{"formula": "TaTi2Si5Ge", "sg": "P1, No. 1", "xc": "OFR2", "remark": "doubtful: it includes the strain energy of another functional's geometry", "E_mix (ref. Ti2TaGe6 and Ti2TaSi6, both C222) [meV per atom]": 9.089}